low-density amorphous InGaZnO4 (5.53 g/cm³), O atom (bonded to 1 In, 1 Ga and 1 Zn at 1.82 to 2.10 Å), defect-free quenched configuration #2 by r²SCAN (remark: such values missed their lab check; a learned potential made the glass; the sign means little, as η is near 1) => electric quadrupole coupling constant C_Q of the O-17 nucleus 4.94 MHz, η (EFG) 0.93